{"compound": "a-InGaZnO4 with an OH site density of 6.9 sites/nm²", "system": "MoO2Cl2 adsorbed on a full inhibitor layer of aniline (bound by aniline + OH* → C6H6N* + H2O; 4.3 per nm²), 1.16 nm² cell", "method": "r2SCAN+rVV10", "remark": "not checked against measurements; one patch of a glass that a learned potential made; the slab has a lower form", "molecular adsorption energy (negative if bound) [eV]": -0.63}
{"compound": "elementary step Mo(C6H6)2* → Mo(C6H6)* + C6H6* over Mo(110) in the presence of 4.6 preadsorbed NH species per nm²", "system": "1.75 nm² cell", "method": "RPBE//rev-vdW-DF2", "remark": "any barrier to entering the layer is left out; the saddle is mainly another motion than the bond's breaking", "energy of the transition state relative to the gas-phase reactant [eV]": 1.76}
{"compound": "a free-standing (110) film of 10 cation layers cut from rock salt (Fm-3m) MgO", "system": "2×2 cell, with 1 H2O taken up on each face per 50 Å² cell", "method": "r2SCAN+rVV10", "remark": "not checked against measurements; sensitive to the arrangement of H", "magnitude of the difference between its faces' vacuum levels [eV]": 0.01, "change in ionisation energy from the bare film (from the bulk band edge, mean of both faces) [eV]": 0.02}
{"compound": "formation of the SCl2⁺/O⁻ ion pair in electron collisions with free SOCl2 molecules", "method": "B2GP-PLYP-D3(BJ)//ωB97X-D3(BJ)", "remark": "not checked against measurements", "thermochemical threshold energy at 0 K [eV]": 12.33}
{"compound": "reaction NiCl2(g) + 15/4 SiH3Cl(g) → NiSi2(s) + 1/2 SiCl4(g) + 5/4 SiHCl3(g) + 5 H2(g)", "method": "CCSD(T) with measured sublimation enthalpies and rev-vdW-DF2's formation energy of the solid", "reaction enthalpy at 298 K [eV]": -4.73}
{"compound": "elementary step CH3C(CH)CH3* + * → CH3C(C)CH3* + H* on Al3Ti(110) with Al termination", "method": "RPBE//rev-vdW-DF2", "activation barrier from the adsorbed reactant [eV]": 0.57}
{"compound": "all-amorphous Al2O3-on-InGaZnO4 stack", "system": "O vacancy (charge 0; 0.4 Å into the amorphous Al2O3 from the interface; nearest its centre are Al at 1.6 Å, In at 2.0 Å and O at 2.2 Å) in a stack", "method": "PBEsol on HSE06 geometries", "remark": "atoms' shifts narrowly missed their lab check; one small model of the interface; includes a wider rearrangement of the stack", "initial-state Al 2p binding-energy shift caused by the defect (one atom 1.6 Å from the defect's centre) [eV]": 0.23, "initial-state In 3d binding-energy shift caused by the defect (one atom 2.0 Å from the defect's centre) [eV]": -0.34, "initial-state O 1s binding-energy shift caused by the defect (one atom 2.2 Å from the defect's centre) [eV]": -0.41, "initial-state Al 2p binding-energy shift caused by the defect (one atom 2.3 Å from the defect's centre) [eV]": -0.14, "initial-state In 3d binding-energy shift caused by the defect (one atom 2.4 Å from the defect's centre) [eV]": 0.10, "initial-state O 1s binding-energy shift caused by the defect (one atom 2.5 Å from the defect's centre) [eV]": 0.30}
{"compound": "lanthanum-doped Hf0.5Zr0.5O2, monoclinic P21/c polymorph, 6.25% cation-site substitution, 1.56% of O sites vacant as compensation", "system": "stress-free, one quasi-random Hf15Zr15La2O63 cell", "method": "GGA-PBEsol", "remark": "not checked against measurements", "energy relative to the polar Pca21 phase [meV per formula unit]": -28.0}
{"compound": "the gas-phase reaction ZnCl(NCO) → ZnCl + NCO", "method": "r2SCAN-D4//PBE0-D3(BJ)", "remark": "not checked against measurements", "bond dissociation enthalpy at 298 K [kJ/mol]": 403.6}
{"compound": "gaseous OsMe3", "system": "name: trimethylosmium", "method": "binary-encounter-Bethe (BEB) theory on Hartree-Fock orbitals with an ωB97M-V threshold", "remark": "not checked against measurements; Hartree-Fock's electronic state may differ from DFT's", "total electron-impact ionization cross section at 50 eV [Å²]": 15.4, "total electron-impact ionization cross section at 70 eV [Å²]": 16.1, "total electron-impact ionization cross section at 100 eV [Å²]": 15.5, "total electron-impact ionization cross section at 200 eV [Å²]": 12.2, "total electron-impact ionization cross section at 500 eV [Å²]": 7.09, "total electron-impact ionization cross section at 1000 eV [Å²]": 4.28}
{"compound": "ZB indium arsenide", "system": "Ge replacing In, charge +1, no free-carrier scattering", "method": "PBEsol (partly with r2SCAN force constants) + T-matrix and Boltzmann transport", "remark": "the same calculation in r2SCAN missed its lab check on dopants that give free carriers; the defect's scattering is probably a little low; the host's gap nearly or wholly closes in this functional", "threshold defect concentration (lowering the lattice thermal conductivity at 300 K by 10%) [cm⁻³]": 3.3e+19, "threshold defect concentration (lowering the lattice thermal conductivity at 300 K by 50%) [cm⁻³]": 7.6e+20}
{"compound": "pristine Ru(0001)", "system": "reaction [C2H5O]* + Ru(PhEt)(Et-chd) → [C2H5O]Ru(PhEt)* + Et-chd (Ru(PhEt)(Et-chd) = (1-ethyl-1,4-cyclohexadiene)(ethylbenzene)ruthenium) at a full inhibitor layer of ethanol (bound by EtOH → C2H5O* + ½ H2; 5.7 per nm²), 1.57 nm² cell, gas at 10 Pa", "method": "transition-state theory on optB88-vdW//r2SCAN+rVV10", "remark": "not checked against measurements; from a constrained structure, not a true saddle; the products lie above the transition state; with estimated vibrations", "log10 of the net rate per site in s⁻¹, ignoring competing reactions (150 °C)": -29.3, "log10 of the net rate per site in s⁻¹, ignoring competing reactions (250 °C)": -23.7, "log10 of the net rate per site in s⁻¹, ignoring competing reactions (350 °C)": -19.9}
{"compound": "amorphous ZrO2 on amorphous Al2O3", "system": "Al atom (bonded to 5 O at 1.82 to 1.97 Å; 1.6 Å from the defect's centre; 0.1 Å into the amorphous ZrO2 from the interface) at an O vacancy (charge +1; spin moment 1 μB; 1.7 Å into the amorphous ZrO2 from the interface) in a stack", "method": "HSE06 ΔSCF", "remark": "atoms' shifts narrowly missed their lab check; one small model of the interface; the mean of any spin-split line; includes a wider rearrangement of the stack; the carrier is trapped on other atoms nearby; the frozen core made Al's shifts 12% off in test molecules", "core-level Al 2p binding-energy shift (relative to the same atom without the defect) [eV]": -0.10}
{"compound": "4H-silicon carbide", "system": "silicon–carbon divacancy, 4H polytype, charge +1, spin 3/2, on the hexagonal site of C and the hexagonal site of Si, about C3v symmetry, nucleus: Si with 4 C at 1.84 to 1.90 Å, 1.84 Å from the atom with the most spin, mean of 6 alike", "method": "HSE", "remark": "a state with opposed spins is lower; not HSE06's ground state; the isotropic part lacks core polarization", "isotropic ²⁹Si hyperfine coupling a [MHz]": 10.9, "axial ²⁹Si hyperfine coupling b (A∥ = a + 2b) [MHz]": 0.21}
{"compound": "gas-phase dissociative ionization e⁻ + SbH2(OMe) → SbH(OMe)⁺ + H + 2 e⁻", "method": "CCSD(T)//ωB97X-D3(BJ)", "remark": "not checked against measurements", "thermochemical threshold energy at 0 K [eV]": 10.40}
{"compound": "(100)-oriented orthorhombic HfO2 on amorphous SiO2", "system": "O atom (bonded to 2 Si at 1.61 to 1.62 Å with an angle of 142°; 5.9 Å into the amorphous SiO2 from the interface) in a stack", "method": "HSE", "remark": "one small model of the interface", "intrinsic-atomic-orbital (IAO) charge of O (ground state) [e]": -0.92}
{"compound": "first intermediate in the aqueous oxidation of the Ga-P bond of Ga(OH)2(H2O)-PH2 (a cluster model of GaP) by H2O2 with H3O⁺", "system": "3 further explicit waters, etchant at 1 mol/L, its parts already together, multistep oxidation; at this point: with the bond whole and no new group other than water on the metal after the oxidant has split", "method": "ωB97M-V/SMD//B3LYP-D4", "Ga-P Wiberg bond order (bond to the leaving group)": 0.71, "intrinsic atomic orbital charge on the central Ga [e]": 1.20, "intrinsic atomic orbital charge on the leaving P [e]": 0.87}
{"compound": "Al(CH3)2ClF adsorbate on γ-phase TiAl(110) with Al termination", "method": "r2SCAN+rVV10//rev-vdW-DF2", "remark": "the same calculation in rev-vdW-DF2 missed its lab check; the slab's lower magnetic state isn't used", "formation energy (against Al(s), CH4(g), HCl(g), HF(g) and H2(g)) [eV]": -3.13}
{"compound": "gas-phase reaction SiH3Br → SiH3 + Br", "method": "RPBE//PBE0-D3(BJ)", "remark": "not checked against measurements", "reaction enthalpy at 298 K [kJ/mol]": 350.2}
{"compound": "AlSb", "space_group": "F-43m", "system": "interstitial Ta", "method": "r2SCAN+rVV10 with HSE06 band edges", "remark": "a lower state may be missing; spin-orbit coupling matters here, and is left out; less sure for a partly filled d or f shell", "transition level above valence band (+2/+1) [eV]": 0.66, "transition level below conduction band (+2/+1) [eV]": 1.10, "transition level above valence band (+1/0) [eV]": 1.06, "transition level below conduction band (+1/0) [eV]": 0.69, "transition level above valence band (0/-1) [eV]": 1.43, "transition level below conduction band (0/-1) [eV]": 0.33}
{"compound": "the gas-phase dissociation AlMe2(GeH3) → AlMe2 + GeH3", "method": "ωB97M-V//ωB97X-D3(BJ)", "remark": "not checked against measurements", "bond dissociation energy at 0 K [eV]": 3.02}
{"compound": "aqueous reaction HF + H6N2O2Si2 (SMILES O[Si]1(O)N[SiH2]N1) → SiF(OH)2(NHSiH2NH2)", "system": "undissociated molecules at 1 mol/L in pure water, no explicit solvent", "method": "DLPNO-CCSD(T)/CBS//B3LYP-D4 plus ωB97M-V/SMD solvation", "remark": "checked against only a few measurements; the continuum hydrates HF too weakly", "Gibbs energy of reaction at 25 °C [kJ/mol]": -127.2}
{"compound": "neutral hydrolysis of the Si–C bond of the SiC or SiCO model cluster Si(CH2SiH3)2F-CH2SiH3 in water", "system": "3 further explicit waters, in pure water, associative path", "method": "ωB97M-V/C-PCM//B3LYP-D4", "remark": "this method missed its lab check; in ωB97M-V/SMD it lies below a neighboring minimum, so is no barrier from that side", "Gibbs energy of the second transition state relative to the separated reactants (H transfer, 25 °C) [kJ/mol]": 117.5}
{"compound": "a-SiO2 with an OH site density of 4.1 sites/nm²", "system": "reaction [C4H10O2Si]H* + MoCl5 → [C4H10O2Si]MoCl4* + HCl at a full inhibitor layer of butyltrihydroxysilane (bound by Si(nBu)(OH)3 + H* → SiC4H11O2* + H2O; 2.8 per nm²), 1.45 nm² cell", "method": "rev-vdW-DF2//r2SCAN+rVV10", "remark": "not checked against measurements; one patch of a glass that a learned potential made; the slab has a lower form", "reaction energy (from the separated reactants to the adsorbed products) [eV]": -0.38}